With DFT-HSE06, we obtain for Ga 2p3/2 core electrons in AgMg2GaTe4 (space group I-42m, no. 121) a core-level binding energy referenced to the VBM of 1113.85 eV.

Calculations on the Cu 2p3/2 core level of stannite Cu2ZnGeS4 (space group I-42m) with DFT-HSE06 yield a core-level binding energy referenced to the VBM of 929.61 eV.

With DFT-HSE06, we obtain for the Bi 4f7/2 core level of Bi3CuO6 (space group P2/m) a core-level binding energy referenced to the VBM of 155.48 eV.

With r2SCAN+U, we obtain for Nb 3d5/2 core electrons in NbVO4 (space group I41md, no. 109) a core-level binding energy referenced to the VBM of 205.99 eV.

With DFT-HSE06, we obtain for O 1s core electrons in cubic perovskite barium metatitanate a core-level binding energy referenced to the VBM of 526.12 eV.

Calculations on Cd 3d core electrons in HgCd3Te4 (space group P-43m, no. 215) (reference: cadmium, in space group 194) with DFT-r2SCAN yield a core-level binding energy referenced to the VBM of 404.67 eV, a core-level shift of -0.53 eV, an initial-state contribution to the binding energy shift of -1.27 eV and a screening contribution to ΔE_B of 0.74 eV.

Calculations on the Mg 2p3/2 core level of Mg2GeO4 (space group Fd-3m) with DFT-HSE06 yield a core-level binding energy referenced to the VBM of 46.45 eV.

With DFT-HSE06, we obtain for O 1s core electrons in BaSi4O9 (space group P-6c2, no. 188) a core-level binding energy referenced to the VBM of 528.10 eV.

With DFT-r2SCAN, we obtain for Se 3d core electrons in MgZnSe2 (space group P-4m2, no. 115) (reference: 2H-NbSe2, in space group 194) a core-level binding energy referenced to the VBM of 52.98 eV, a core-level shift of -0.12 eV, an initial-state contribution to the binding energy shift of -1.16 eV and a screening contribution to ΔE_B of 1.05 eV.

With DFT-HSE06, we obtain for the O 1s core level of ZnV2O4 (space group I41/a) a core-level binding energy referenced to the VBM of 528.35 eV.

Calculations on O 1s core electrons in orthorhombic YVO3 with r2SCAN+U yield a core-level binding energy referenced to the VBM of 529.87 eV.

Calculations on the O 1s core level of Sr3ZnIrO6 (space group C2/c) with DFT-HSE06 yield a core-level binding energy referenced to the VBM of 527.86 eV.

With DFT-r2SCAN, we obtain for the Te 3d core level of zinc-blende CdTe (space group F-43m) (reference: NiTe2, in space group 164) a core-level binding energy referenced to the VBM of 572.02 eV, a core-level shift of -0.60 eV, an initial-state contribution to the binding energy shift of -1.51 eV and a screening contribution to ΔE_B of 0.91 eV.

Calculations on S 2p3/2 core electrons in InS (indium(II) sulfide) (space group Pnnm, no. 58) with DFT-HSE06 yield a core-level binding energy referenced to the VBM of 160.19 eV.

Calculations on V 2p core electrons in alpha-divanadium pentoxide (space group Pmmn, no. 59) (reference: vanadium, in space group 229) with DFT-r2SCAN yield a core-level binding energy referenced to the VBM of 514.54 eV, a core-level shift of 2.44 eV, an initial-state contribution to the binding energy shift of 0.74 eV and a screening contribution to ΔE_B of 1.70 eV.

Calculations on P 2p3/2 core electrons in MgGeP2 (magnesium germanium diphosphide) (space group I-42d, no. 122) with DFT-HSE06 yield a core-level binding energy referenced to the VBM of 127.65 eV.

With DFT-HSE06, we obtain for Ca 2p3/2 core electrons in scheelite calcium wolframate a core-level binding energy referenced to the VBM of 342.81 eV.

Calculations on Al 2p3/2 core electrons in ZnInAlO4 (space group Cmcm, no. 63) with DFT-HSE06 yield a core-level binding energy referenced to the VBM of 70.94 eV.

With DFT-HSE06, we obtain for O 1s core electrons in M-diniobium pentoxide a core-level binding energy referenced to the VBM of 527.03 eV.

With DFT-r2SCAN, we obtain for P 2p core electrons in NASICON-type SrZr4(PO4)6 (reference: CoP, in space group 62) a core-level binding energy referenced to the VBM of 130.91 eV, a core-level shift of 1.41 eV, an initial-state contribution to the binding energy shift of -1.33 eV and a screening contribution to ΔE_B of 2.75 eV.

With DFT-HSE06, we obtain for the O 1s core level of La2W2O9 (space group P-1) a core-level binding energy referenced to the VBM of 526.66 eV.

With DFT-HSE06, we obtain for the La 3d5/2 core level of La2Zr2O7 (space group Fd-3m) a core-level binding energy referenced to the VBM of 826.86 eV.

Calculations on S 2p core electrons in berndtite (stannic sulfide) (space group P-3m1, no. 164) (reference: 2H-TaS2, in space group 194) with DFT-r2SCAN yield a core-level binding energy referenced to the VBM of 160.26 eV, a core-level shift of -0.55 eV, an initial-state contribution to the binding energy shift of -0.85 eV and a screening contribution to ΔE_B of 0.31 eV.

With DFT-HSE06, we obtain for Se 3d5/2 core electrons in PdSeO3 (palladium(II) selenite) (space group P21/m, no. 11) a core-level binding energy referenced to the VBM of 56.26 eV.